Compound & Space group & Case & Theory & Remark & Result \\
\hline
orthorhombic antimony selenide & Pnma & interstitial W, in the growth that favours it most, with chemical potentials relative to the elements of -0.88 eV for W & r2SCAN+rVV10 with HSE06 band edges & a lower state may be missing; not checked against measurements & energy of formation for net charge -2 with the electron chemical potential at the VBM 5.39 eV; energy of formation for net charge -3 with the electron chemical potential at the VBM 6.52 eV; energy of formation for net charge -4 with the electron chemical potential at the VBM 7.71 eV; formation energy for EF in the middle of the band gap 2.72 eV \\
orthorhombic germanium selenide & - & Ge-site Pd, in the growth that favours it most, with chemical potentials relative to the elements of -0.91 eV for Pd and 0 eV for Ge & r2SCAN+rVV10 with HSE06 band edges & the defect may not keep this charge in a larger cell; not checked against measurements & energy of formation for net charge +2 with the electron chemical potential at the VBM 2.37 eV; energy of formation for net charge +1 with the electron chemical potential at the VBM 1.81 eV \\
orthorhombic silicon carbodiimide nitride & Aea2 & Si-site K, with chemical potentials relative to the elements of -1.52 eV for K and -2.98 eV for Si & r2SCAN with HSE06 band edges & the host itself is unstable; the chemical potentials are unsure; not converged with the cell's size; an unsure finite-size correction; not checked against measurements & energy of formation for net charge +3 with the electron chemical potential at the VBM 2.69 eV; energy of formation for net charge -3 with the electron chemical potential at the VBM 13.36 eV; formation energy for EF in the middle of the band gap 4.70 eV \\
tetragonal MgZnSe2 & P-4m2 & Mg-site Li, an ordered alloy, in the growth that favours it most, with chemical potentials relative to the elements of -2.1 eV for Li and -2.88 eV for Mg & r2SCAN+rVV10 with HSE06 band edges & not checked against measurements & energy of formation for net charge +1 with the electron chemical potential at the VBM 0.95 eV; energy of formation for net charge -1 with the electron chemical potential at the VBM 1.61 eV; formation energy for EF in the middle of the band gap 0.14 eV \\
triclinic Ge4Se3S & P-1 & S-site N, an ordered alloy, in the growth that favours it most, with chemical potentials relative to the elements of -1.03 eV for N and -0.6 eV for S & r2SCAN+rVV10 with HSE06 band edges & the defect may not keep this charge in a larger cell; not checked against measurements & energy of formation for net charge +1 with the electron chemical potential at the VBM 2.63 eV \\